- interstitial C at the asymmetric 52.2° grain boundary (3 -4 0)/(2 -11 10) (Σ75) in fcc Cu, site ranked 50 of 70 from the most stable by a learned potential, 1.04 solute atoms per nm²: DFT-r2SCAN (remark: not checked against measurements) segregation energy E$_{seg}$, referenced to the lowest-energy site in bulk Cu (negative means segregation is favorable) -0.30 eV